{"formula": "FeBe2B2", "sg": "Pnnm", "xc": "r²SCAN", "crystal density [g cm⁻³]": 3.89, "E_hull (compound itself excluded from the hull) [meV per atom]": 309, "atomisation energy per atom [eV atom⁻¹]": 4.81, "DOS at E_F [per eV per atom]": 0.25}
{"formula": "Hf3Fe6H8", "sg": "I41/a", "xc": "PBEsol", "crystal density [g cm⁻³]": 10.20, "E_hull (compound itself excluded from the hull) [meV per atom]": 149, "DOS at E_F [per eV per atom]": 0.57}
{"formula": "CaMgO2", "sg": "P4/nmm", "xc": "r²SCAN", "crystal density [g cm⁻³]": 3.40, "E_hull (compound itself excluded from the hull) [meV per atom]": 88, "atomisation energy per atom [eV atom⁻¹]": 5.38}
{"formula": "V6Ni5Cu4", "sg": "P42/mnm", "xc": "r²SCAN", "crystal density [g cm⁻³]": 7.92, "atomisation energy per atom [eV atom⁻¹]": 4.47, "DOS at E_F [per eV per atom]": 0.776}
{"formula": "Tb2InGe2", "sg": "P4/mbm", "xc": "r²SCAN", "crystal density [g cm⁻³]": 8.43, "DOS at E_F [per eV per atom]": 0.44}
{"formula": "Zr2W3B3", "sg": "P4/mbm", "xc": "r²SCAN", "crystal density [g cm⁻³]": 11.94, "E_hull (compound itself excluded from the hull) [meV per atom]": 252, "atomisation energy per atom [eV atom⁻¹]": 7.10, "DOS at E_F [per eV per atom]": 0.44}
{"formula": "SnMoO3", "sg": "P21/c", "xc": "r2SCAN+rVV10", "crystal density [g cm⁻³]": 6.23, "E_hull (compound itself excluded from the hull) [meV per atom]": 51, "atomisation energy per atom [eV atom⁻¹]": 5.43, "DOS at E_F [per eV per atom]": 0.16}
{"formula": "MnAl2O4", "sg": "Pnma", "experiment": "MnAl2O4 (galaxite, Fd-3m): density 4.04 g/cm³ (natural mineral)", "xc": "r2SCAN+U", "crystal density [g cm⁻³]": 3.90}
{"formula": "Sn2WO4", "sg": "P21/c", "xc": "r2SCAN+rVV10", "crystal density [g cm⁻³]": 7.46, "E_hull (compound itself excluded from the hull) [meV per atom]": 55, "atomisation energy per atom [eV atom⁻¹]": 5.54, "DOS at E_F [per eV per atom]": 0.14}
{"formula": "Sc12Ti3Fe5Ni3Be", "sg": "R3m", "xc": "r²SCAN", "crystal density [g cm⁻³]": 4.54, "atomisation energy per atom [eV atom⁻¹]": 4.48, "DOS at E_F [per eV per atom]": 0.801}
{"formula": "Mo4RhB4", "sg": "Pmmm", "xc": "r²SCAN", "crystal density [g cm⁻³]": 8.63, "E_hull (compound itself excluded from the hull) [meV per atom]": 192, "atomisation energy per atom [eV atom⁻¹]": 6.16, "DOS at E_F [per eV per atom]": 0.41}
{"formula": "In2O", "sg": "P-3m1", "experiment": "In2O (phase not stated): density 6.99 g/cm³", "xc": "r²SCAN", "crystal density [g cm⁻³]": 6.61, "E_hull (compound itself excluded from the hull) [meV per atom]": 285, "atomisation energy per atom [eV atom⁻¹]": 3.29, "DOS at E_F [per eV per atom]": 0.20}
{"formula": "Ni7B", "sg": "Pnma", "xc": "r²SCAN", "crystal density [g cm⁻³]": 8.82, "E_hull (compound itself excluded from the hull) [meV per atom]": 65, "atomisation energy per atom [eV atom⁻¹]": 4.90, "DOS at E_F [per eV per atom]": 1.10}
{"formula": "KClO3", "sg": "P-43m", "experiment": "KClO3 (P21/m): density 2.3 g/cm³ (298 K)", "xc": "r²SCAN", "crystal density [g cm⁻³]": 1.89, "E_hull (compound itself excluded from the hull) [meV per atom]": 147, "atomisation energy per atom [eV atom⁻¹]": 2.90}
{"formula": "SrCo2NbN3", "sg": "P21/c", "xc": "r²SCAN", "crystal density [g cm⁻³]": 5.84, "E_hull (compound itself excluded from the hull) [meV per atom]": 56, "atomisation energy per atom [eV atom⁻¹]": 5.28, "DOS at E_F [per eV per atom]": 0.17}
{"formula": "KSr3RuO6", "sg": "R-3c", "xc": "r²SCAN", "crystal density [g cm⁻³]": 5.08, "E_hull (compound itself excluded from the hull) [meV per atom]": -21, "atomisation energy per atom [eV atom⁻¹]": 5.04}
{"formula": "ScNbSe4", "sg": "P4122", "xc": "r2SCAN+rVV10", "crystal density [g cm⁻³]": 5.14, "E_hull (compound itself excluded from the hull) [meV per atom]": 73, "atomisation energy per atom [eV atom⁻¹]": 4.90}
{"formula": "Ti4Si", "sg": "P4/nmm", "xc": "r²SCAN", "crystal density [g cm⁻³]": 4.35, "E_hull (compound itself excluded from the hull) [meV per atom]": 131, "atomisation energy per atom [eV atom⁻¹]": 4.98, "DOS at E_F [per eV per atom]": 0.70}
{"formula": "MgInSi", "sg": "P-1", "xc": "r²SCAN", "crystal density [g cm⁻³]": 4.19, "E_hull (compound itself excluded from the hull) [meV per atom]": 61, "atomisation energy per atom [eV atom⁻¹]": 2.97, "DOS at E_F [per eV per atom]": 0.28}
{"formula": "Ag2TaSbO6", "sg": "Pbca", "xc": "r2SCAN+rVV10", "crystal density [g cm⁻³]": 8.03, "E_hull (compound itself excluded from the hull) [meV per atom]": 13, "atomisation energy per atom [eV atom⁻¹]": 5.18}
{"formula": "NiPd6Hg5", "sg": "P4/nmm", "xc": "r²SCAN", "crystal density [g cm⁻³]": 14.09, "E_hull (compound itself excluded from the hull) [meV per atom]": 36, "atomisation energy per atom [eV atom⁻¹]": 2.80, "DOS at E_F [per eV per atom]": 0.36}
{"formula": "Ni4Pd5Cu", "sg": "P4/m", "xc": "r²SCAN", "crystal density [g cm⁻³]": 10.62, "E_hull (compound itself excluded from the hull) [meV per atom]": 51, "atomisation energy per atom [eV atom⁻¹]": 4.29, "DOS at E_F [per eV per atom]": 1.08}
{"formula": "Fe3Si5", "sg": "I4/mcm", "xc": "r²SCAN", "crystal density [g cm⁻³]": 5.46, "E_hull (compound itself excluded from the hull) [meV per atom]": 492, "atomisation energy per atom [eV atom⁻¹]": 4.46, "DOS at E_F [per eV per atom]": 0.49}
{"formula": "ordered K0.75Li0.25Ge0.5Si0.5", "sg": "Pnma", "xc": "r²SCAN", "crystal density [g cm⁻³]": 2.35, "E_hull (compound itself excluded from the hull) [meV per atom]": 10, "atomisation energy per atom [eV atom⁻¹]": 2.90}
{"formula": "NaLiCuOF2", "sg": "P21/m", "xc": "r²SCAN", "crystal density [g cm⁻³]": 3.88, "E_hull (compound itself excluded from the hull) [meV per atom]": 158, "atomisation energy per atom [eV atom⁻¹]": 4.00}
{"formula": "SrMn2Co2AlGe2Si", "sg": "P4mm", "xc": "r²SCAN", "crystal density [g cm⁻³]": 6.06, "atomisation energy per atom [eV atom⁻¹]": 4.09, "DOS at E_F [per eV per atom]": 0.402}
{"formula": "Cu3VO4", "sg": "I-42m", "xc": "r²SCAN", "crystal density [g cm⁻³]": 5.53, "E_hull (compound itself excluded from the hull) [meV per atom]": 50, "atomisation energy per atom [eV atom⁻¹]": 4.79}
{"formula": "Sn3SiO5", "sg": "Pnma", "xc": "r2SCAN+rVV10", "crystal density [g cm⁻³]": 5.11, "E_hull (compound itself excluded from the hull) [meV per atom]": 81, "atomisation energy per atom [eV atom⁻¹]": 5.19}
{"formula": "La2PtGe", "sg": "P21/m", "xc": "r²SCAN", "crystal density [g cm⁻³]": 8.47, "E_hull (compound itself excluded from the hull) [meV per atom]": 36, "atomisation energy per atom [eV atom⁻¹]": 5.45, "DOS at E_F [per eV per atom]": 0.31}
{"formula": "Rh5As2", "sg": "P63/mmc", "xc": "r2SCAN+rVV10", "crystal density [g cm⁻³]": 10.44, "E_hull (compound itself excluded from the hull) [meV per atom]": 266, "atomisation energy per atom [eV atom⁻¹]": 5.21, "DOS at E_F [per eV per atom]": 0.63}
{"formula": "ordered Mg0.8Hg0.2O", "sg": "C2/m", "xc": "r2SCAN+rVV10", "crystal density [g cm⁻³]": 5.93, "E_hull (compound itself excluded from the hull) [meV per atom]": 22, "atomisation energy per atom [eV atom⁻¹]": 4.71}
{"formula": "Ni2WAl", "sg": "Pm-3m", "xc": "r²SCAN", "crystal density [g cm⁻³]": 10.93, "E_hull (compound itself excluded from the hull) [meV per atom]": 228, "atomisation energy per atom [eV atom⁻¹]": 5.37, "DOS at E_F [per eV per atom]": 0.97}